First-principles data

amorphous HfOF2, reaction Hf* + 4 F* + 4 Hacac(g) → Hf vacancy + Hf(acac)4(g) + 4 HF(g) at a top Hf atom (originally bonded to 6 F), 1.39 nm² surface cell; HSE06-D3(BJ)//r2SCAN+rVV10 (remark: r2SCAN+rVV10 missed its lab check on which materials etch; one site of one small amorphous model); overall energy of reaction per atom etched 2.60 eV
AlF3/α-AlF3(01-12) with one AlF3 unit added, reaction Al* + 3 F* + 3 CH3COOH(g) → Al(CH3COO)3(g) + 3 HF(g) at the added Al atom (originally bonded to 5 F), 1.92 nm² surface cell; HSE06-D3(BJ)//r2SCAN+rVV10 (remark: r2SCAN+rVV10 missed its lab check on which materials etch); overall energy of reaction per atom etched 2.78 eV
alpha-PdCl2(110), reaction Pd* + 2 Cl* + 2 Hacac(g) → Pd vacancy + Pd(acac)2(g) + 2 HCl(g) at a top Pd atom (originally bonded to 4 Cl), 1.55 nm² surface cell; RPBE//r2SCAN+rVV10 (remark: r2SCAN+rVV10 missed its lab check on which materials etch); overall energy of reaction per atom etched 1.53 eV
β-ZrF4(100) with one ZrF4 adunit, reaction Zr* + 4 F* + 3 H2O(g) → ZrF(OH)3(g) + 3 HF(g) at the added Zr atom (originally bonded to 6 F), 1.54 nm² surface cell; r2SCAN+rVV10 (remark: this method missed its lab check on which materials etch); overall energy of reaction per atom etched 3.75 eV
CaF2 in its bulk form [Fm-3m], etch reaction CaF2(s) + 2 HI(g) → CaI2(g) + 2 HF(g); RPBE//r2SCAN+rVV10 (remark: only r2SCAN+rVV10 has a lab check's verdict); overall energy of reaction per atom etched 2.75 eV
FeCl2 in its bulk form [C2/m], etch reaction FeCl2(s) + 2 CH3CN(g) → FeCl2(CH3CN)2(g); r2SCAN+rVV10; overall energy of reaction per atom etched 0.21 eV
bulk ZnCl2 [Pna21], etch reaction ZnCl2(s) + 2 HI(g) → ZnI2(g) + 2 HCl(g); HSE06-D3(BJ)//r2SCAN+rVV10 (remark: only r2SCAN+rVV10 has a lab check's verdict); overall energy of reaction per atom etched 1.02 eV
bare rutile TiO2(110), reaction Ti* + 4 CH3SH(g) → Ti vacancy holding 4 H + Ti(SCH3)4(g) at a top Ti atom (originally bonded to 5 O), 1.15 nm² cell; rev-vdW-DF2//r2SCAN+rVV10 (remark: r2SCAN+rVV10 missed its lab check on which materials etch; sensitive to the slab's thickness); overall energy of reaction per atom etched 0.64 eV
fivefold-coordinated site on GaF3(01-12), reaction Ga* + 3 F* + 2 SiH4(g) → Ga vacancy + GaH2F(g) + 2 SiH3F(g) at a top Ga atom (originally bonded to 5 F), 2.01 nm² surface cell; r2SCAN+rVV10 (remark: this method missed its lab check on which materials etch); overall energy of reaction per atom etched 3.49 eV
LaF3 in its bulk form [P-3c1], etch reaction LaF3(s) + 3 NH3(g) → La(NH2)3(g) + 3 HF(g); r2SCAN+rVV10; overall energy of reaction per atom etched 9.35 eV
(-111) surface of β-ZrF4, reaction Zr* + 4 F* + 4 SiH4(g) → Zr vacancy + ZrH4(g) + 4 SiH3F(g) at a top Zr atom (originally bonded to 6 F), 1.80 nm² surface cell; RPBE//r2SCAN+rVV10 (remark: r2SCAN+rVV10 missed its lab check on which materials etch); overall energy of reaction per atom etched 5.75 eV
ZnF2(101), reaction Zn* + 2 F* + Hhfac(g) → Zn vacancy + ZnF(hfac)(g) + HF(g) at a top Zn atom (originally bonded to 5 F), 1.32 nm² cell; RPBE//r2SCAN+rVV10 (remark: r2SCAN+rVV10 missed its lab check on which materials etch); overall energy of reaction per atom etched 1.82 eV
InF3(01-12), reaction In* + 3 F* + NMe3(g) → In vacancy + InF3(NMe3)(g) at a top In atom (originally bonded to 6 F), 1.17 nm² cell; HSE06-D3(BJ)//r2SCAN+rVV10 (remark: not checked against measurements); overall energy of reaction per atom etched 3.18 eV
bare CaO(100), reaction Ca* + 2 HCOOH(g) → Ca vacancy holding 2 H + Ca(HCOO)2(g) at a top Ca atom (originally bonded to 5 O), 1.37 nm² cell; rev-vdW-DF2//r2SCAN+rVV10 (remark: r2SCAN+rVV10 missed its lab check on which materials etch); overall energy of reaction per atom etched -0.16 eV
bulk MgCl2 [R-3m], etch reaction MgCl2(s) + Htfac(g) → MgCl(tfac)(g) + HCl(g) (tfac = trifluoroacetylacetonate); RPBE//r2SCAN+rVV10 (remark: only r2SCAN+rVV10 has a lab check's verdict); overall energy of reaction per atom etched 1.03 eV
PbF2 in its bulk form [Fm-3m], etch reaction PbF2(s) + 2 HNMe2(g) → Pb(NMe2)2(g) + 2 HF(g); r2SCAN+rVV10; overall energy of reaction per atom etched 4.31 eV
CoCl2 in its bulk form [R-3m], etch reaction CoCl2(s) + 2 HNMe2(g) → Co(NMe2)2(g) + 2 HCl(g); r2SCAN+rVV10; overall energy of reaction per atom etched 4.33 eV
SnF4(001), reaction Sn* + 4 F* + Hacnac(g) → Sn vacancy + SnF3(acnac)(g) + HF(g) (acnac = 4-iminopent-2-en-2-olate) at a top Sn atom (originally bonded to 6 F), 1.65 nm² surface cell; r2SCAN+rVV10 (remark: this method missed its lab check on which materials etch); overall energy of reaction per atom etched 3.86 eV
m-HfO2(-111) fluorinated to 18.3 F per nm², reaction Hf* + 4 F* + Hacac(g) → Hf vacancy + HfF3(acac)(g) + HF(g) at a top Hf atom (originally bonded to 6 F; already out on the surface, 6.3 Å from its lattice site), with surface reconstruction, 1.31 nm² surface cell; r2SCAN+rVV10 (remark: this method missed its lab check on which materials etch; the surface has many rebuilt forms, and lower ones may exist; the surface is metastable, as it has a lower form); overall energy of reaction per atom etched 2.29 eV
BaF2(111), reaction Ba* + 2 F* + 2 H(Me2amd)(g) → Ba vacancy + Ba(Me2amd)2(g) + 2 HF(g) (Me2amd = N,N'-dimethylacetamidinate) at a top Ba atom (originally bonded to 7 F), 1.48 nm² surface cell; r2SCAN+rVV10 (remark: this method missed its lab check on which materials etch); overall energy of reaction per atom etched 7.39 eV
HfF4(-111), reaction Hf* + 4 F* + H(Me2amd)(g) → Hf vacancy + HfF3(Me2amd)(g) + HF(g) (Me2amd = N,N'-dimethylacetamidinate) at a top Hf atom (originally bonded to 6 F), 1.78 nm² surface cell; rev-vdW-DF2//r2SCAN+rVV10 (remark: r2SCAN+rVV10 missed its lab check on which materials etch); overall energy of reaction per atom etched 2.59 eV
MnCl2(10-14), reaction Mn* + 2 Cl* + NH3(g) → Mn vacancy + MnCl(NH2)(g) + HCl(g) at a top Mn atom (originally bonded to 5 Cl), 1.58 nm² surface cell; ωB97M-V//r2SCAN+rVV10 (remark: r2SCAN+rVV10 missed its lab check on which materials etch); overall energy of reaction per atom etched 4.43 eV
LaCl3(10-10), reaction La* + 3 Cl* + 3 NH3(g) → La vacancy + La(NH2)3(g) + 3 HCl(g) at a top La atom (originally bonded to 8 Cl), 1.96 nm² surface cell; rev-vdW-DF2//r2SCAN+rVV10 (remark: r2SCAN+rVV10 missed its lab check on which materials etch); overall energy of reaction per atom etched 8.84 eV
NiCl2(10-14) with one added NiCl2 unit, reaction Ni* + 2 Cl* + H(Me2amd)(g) → NiCl(Me2amd)(g) + HCl(g) (Me2amd = N,N'-dimethylacetamidinate) at the added Ni atom (originally bonded to 4 Cl), 1.44 nm² cell; RPBE//r2SCAN+rVV10 (remark: r2SCAN+rVV10 missed its lab check on which materials etch; its electronic state is in doubt); overall energy of reaction per atom etched 0.45 eV
CrF3(01-12) at its fivefold site, reaction Cr* + 3 F* + 3 CH4(g) → Cr vacancy + Cr(CH3)3(g) + 3 HF(g) at a top Cr atom (originally bonded to 5 F), 1.27 nm² cell; RPBE//r2SCAN+rVV10 (remark: r2SCAN+rVV10 missed its lab check on which materials etch; includes a rearrangement of the surface; its electronic state is in doubt); overall energy of reaction per atom etched 8.05 eV
(010) YF3 with one additional YF3 unit, reaction Y* + 3 F* + 3 Sn(acac)2(g) → Y(acac)3(g) + 3 SnF(acac)(g) at the added Y atom (originally bonded to 6 F), 1.66 nm² surface cell; ωB97M-V//r2SCAN+rVV10 (remark: r2SCAN+rVV10 missed its lab check on which materials etch); overall energy of reaction per atom etched 1.34 eV
ScF3(100) surface at a six-coordinate site, reaction Sc* + 3 F* + 2 CH3OH(g) → Sc vacancy + ScF(OCH3)2(g) + 2 HF(g) at a top Sc atom (originally bonded to 6 F), 1.62 nm² surface cell; ωB97M-V//r2SCAN+rVV10 (remark: r2SCAN+rVV10 missed its lab check on which materials etch; includes a rearrangement of the surface; the vacancy's form may be peculiar to r2SCAN+rVV10); overall energy of reaction per atom etched 5.61 eV
Cl-terminated m-HfO2(-111) (9.2 Cl nm⁻²), reaction Hf* + 4 Cl* + 3 iPrOH(g) → Hf vacancy + HfCl(OiPr)3(g) + 3 HCl(g) at a top Hf atom (originally bonded to 4 O and 3 Cl), 1.31 nm² surface cell; RPBE//r2SCAN+rVV10 (remark: r2SCAN+rVV10 missed its lab check on which materials etch; includes the strain of a crowded layer; may include a rearrangement of the surface); overall energy of reaction per atom etched -1.68 eV
clean β-Ga2O3(010), reaction Ga* + 3 HCl(g) + N2H4(g) → Ga vacancy holding 3 H + GaCl3(N2H4)(g) at a top Ga atom (originally bonded to 3 O), 1.37 nm² surface cell; RPBE//r2SCAN+rVV10 (remark: not checked against measurements; the surface is metastable, as it has a lower form); overall energy of reaction per atom etched -4.99 eV
NiF2(110), reaction Ni* + 2 F* + NH3(g) → Ni vacancy + NiF2(NH3)(g) at a top Ni atom (originally bonded to 5 F), 1.20 nm² surface cell; rev-vdW-DF2//r2SCAN+rVV10 (remark: not checked against measurements); overall energy of reaction per atom etched 3.03 eV
SrF2(111), reaction Sr* + 2 F* + SiI4(g) → Sr vacancy + SrFI(g) + SiFI3(g) at a top Sr atom (originally bonded to 7 F), 1.29 nm² surface cell; rev-vdW-DF2//r2SCAN+rVV10 (remark: r2SCAN+rVV10 missed its lab check on which materials etch); overall energy of reaction per atom etched 5.40 eV
fluorinated rutile SnO2(110) (9.3 F/nm²), reaction Sn* + 4 F* + 3 C2H6(g) → Sn vacancy + SnF(C2H5)3(g) + 3 HF(g) at a top Sn atom (originally bonded to 5 O and 1 F), 1.29 nm² surface cell; RPBE//r2SCAN+rVV10 (remark: r2SCAN+rVV10 missed its lab check on which materials etch; sensitive to the slab's thickness); overall energy of reaction per atom etched 4.92 eV